Q: What does r2SCAN+D3(BJ) give for ordered In₀.₅Ga₀.₅S₀.₂₅Se₀.₇₅ (#6)?
A: The calculated E_gap is 1.1 eV.